{"compound": "CaSi2", "space_group": "R-3m", "system": "calcium interstitial", "method": "RPBE + transition-state theory with r²SCAN vibrations", "remark": "the same calculation in r2SCAN missed its lab check on diffusion in compounds", "base-10 logarithm of the point-defect diffusivity (cm²/s) at 300 °C for migration within the basal plane": -5.1}
{"compound": "aqueous-phase oxidation by H2SO5 of the Si-H bond in silicon modeled as a Si(SiH3)3-H cluster", "system": "concerted oxidation pathway, 3 extra explicit waters, 1 mol L⁻¹ pre-associated etchant", "method": "PBE0-D3(BJ)/SMD//B3LYP-D4", "remark": "this method missed its lab check", "free energy of the pre-reaction complex with respect to the isolated reactants at 25 °C [kJ mol⁻¹]": 39.0, "Gibbs energy of the transition state relative to the separated reactants (Si-O forms, H-O forms, Si-H breaks, O-O breaks and H transfer, 25 °C) [kJ/mol]": 108.4, "Gibbs free energy of the product complex relative to the separated reactants at 25 °C [kJ mol⁻¹]": -391.1}
{"compound": "a-InGaZnO4", "system": "In atom (neighbours O at 2.07, 2.11, 2.14, 2.17 and 2.20 Å; nearest metal Zn at 3.06 Å; 2.31 Å from the defect) at an O vacancy (charge +2; the missing O was bonded to 2 In, 1 Ga and 1 Zn; nearest metals In at 2.3 Å, Zn at 2.4 Å, In at 2.5 Å, Ga at 2.8 Å and Zn at 3.3 Å)", "method": "LAK ΔSCF on r²SCAN geometries", "remark": "not checked against measurements; a learned potential made the glass; without the cell's charged background, about 0.2 eV higher per unit of positive charge", "In 3d core-level shift (CLS) from the mean In binding energy in the pristine film [eV]": 0.51}
{"compound": "CH3N(C)CH2C(CH)O adsorbed on Ni(111)", "method": "rev-vdW-DF2", "remark": "this method missed its lab check", "reaction energy of formation from gaseous CH4, NH3, H2O and H2 [eV]": 5.49}
{"compound": "gaseous MoHCp(CO)2", "method": "ωB97X-D3(BJ)", "molecular dipole moment [D]": 3.51}
{"compound": "(110)-cut slab of B1-GaN (Fm-3m) with 7 cationic layers and vacuum on both sides", "system": "pristine surface", "method": "r²SCAN+rVV10", "remark": "not checked against measurements; it may have no barrier to the lower form; only metastable", "average metal–nitrogen bond distance for surface N bonded to 4 cations [Å]": 2.05, "average Bader charge of surface N_4c [e]": -1.45}
{"compound": "gas-phase dissociation BEt2Cl → BEt2 + Cl", "method": "CCSD(T)//ωB97X-D3(BJ)", "remark": "not checked against measurements", "D_0 [eV]": 5.35}
{"compound": "aqueous In-Sb scission with HCl as the etching species (InCl2(H2O)-SbH2 cluster for InSb)", "system": "with 3 extra explicit solvent waters and 1 molar etchant (already assembled), an alternative to the lowest-lying pathway found, new ligand first attaches to the metal center", "method": "ωB97M-V/SMD//B3LYP-D4", "remark": "this method missed its lab check; the metal has fewer neighbors than in many solids, so may react far more easily than its film; the metal may hold too few waters; ωB97M-V's barriers on metals are below measured ones", "maximum Gibbs energy rise from the reactants or any minimum to a later transition state at 25 °C [kJ mol⁻¹]": 89.5}
{"compound": "neutral V atom interacting with a neutral Ir atom in vacuum", "system": "lowest electronic state found, head-on collision, vs. center-of-mass energy", "method": "scalar-relativistic ωB97M-V", "remark": "not checked against measurements", "r_min at 300 eV [Å]": 0.848, "r_min at 1000 eV [Å]": 0.636, "r_min at 3000 eV [Å]": 0.4566}
{"compound": "the gas-phase dissociative electron attachment e⁻ + iPrCpH → C5H5⁻ (SMILES [C]1=CC=CC1) + iPr", "system": "parent molecule: 1-isopropylcyclopentadiene", "method": "B2GP-PLYP-D3(BJ)//ωB97X-D3(BJ)", "remark": "not checked against measurements", "thermochemical threshold at 0 K [eV]": 3.22}
{"compound": "polar o-HfO2 co-doped on the cation sublattice with In (3.12%) and Nb (3.12%)", "system": "all stresses relaxed to zero, one SQS model Hf30InNbO64, homogeneous (not domain-wall) switching with polar and spacer layers swapped", "method": "r²SCAN+rVV10", "remark": "not checked against measurements", "activation barrier for ferroelectric switching [meV per formula unit]": 82.7, "E_reversed − E_initial (dopants fixed in place) [meV per formula unit]": -0.1, "spontaneous polarization Ps (half the switched charge along c) [μC/cm2]": 53.8}
{"compound": "OH adsorbed on Si-terminated MnP-type RhSi(011) (axes b < a < c)", "method": "rev-vdW-DF2", "net atoms-in-molecules (AIM) charge of the adsorbate [e]": -0.80, "ΔΦ (after minus before adsorption) at one adsorbate per 1.58 nm² [eV]": 0.04, "highest harmonic wavenumber of the adsorbate [cm^-1]": 3691}
{"compound": "amorphous TiO2 with 4.1 OH per nm²", "system": "reaction O-H* + Ru(C6H6)(chd) → O-Ru(chd)(C6H6·H)* (Ru(C6H6)(chd) = (benzene)(1,3-cyclohexadiene)ruthenium), 1.46 nm² cell, gas at 10 Pa", "method": "transition-state theory on rev-vdW-DF2//r²SCAN+rVV10", "remark": "this method missed its lab check on sticking probabilities; a lower path may exist; one patch of a glass that a learned potential made; the product can fall back, so it assumes a further step that takes 1 s; with estimated vibrations", "log10 of the site-normalised net rate (s⁻¹) at 150 °C, parallel reactions not considered": -7.3, "log10 of the site-normalised net rate (s⁻¹) at 250 °C, parallel reactions not considered": -8.8, "log10 of the site-normalised net rate (s⁻¹) at 350 °C, parallel reactions not considered": -9.9, "log10 of the site-normalised net rate (s⁻¹) at 450 °C, parallel reactions not considered": -10.7}
{"compound": "gaseous CuF(OH)", "system": "name: fluoro(hydroxo)copper", "method": "ωB97M-V//ωB97X-D3(BJ)", "Cu(3d) character of the hole left by vertical ionisation [%]": 63, "F(2p) character of the hole left by vertical ionisation [%]": 17, "Cu(4s) character of the hole left by vertical ionisation [%]": 13, "O(2p) character of the hole left by vertical ionisation [%]": 4, "RMS radius of the vertically ionized orbital [Å]": 1.1}
{"compound": "the gas-phase reaction SnH3(OEt) → SnH4 + MeCHO", "method": "ωB97M-V//PBE0-D3(BJ)", "remark": "not checked against measurements", "heat of reaction at 298 K (ΔH, negative if exothermic) [kJ mol⁻¹]": 73.1, "G(products) − G(reactants) at 298 K and 1 bar [kJ mol⁻¹]": 31, "G(products) − G(reactants) at 500 K and 1 bar [kJ mol⁻¹]": 1, "G(products) − G(reactants) at 700 K and 1 bar [kJ mol⁻¹]": -29}
{"compound": "α-cristobalite SiO2(101) with 4.9 Q3 silanols per nm²", "system": "etch step (*NH)2(*O)SiF + HF(g) + H2O(g) → (*NH)(*O)SiF2···*NH2 + H2O(g) (HF adding across the Si-N back bond, with H2O as the proton's relay; NH in place of two of the site's O neighbours), periodic surface cell, 1.63 nm² in area", "method": "transition-state theory on rev-vdW-DF2//r²SCAN+rVV10", "remark": "r2SCAN+rVV10 missed its lab check on barriers", "log10(k/s⁻¹) from the adsorbed state at 25 °C": -1.8, "log10(k/s⁻¹) from the adsorbed state at 250 °C": 3.9, "log10(k/s⁻¹) from the adsorbed state at 600 °C": 7.0}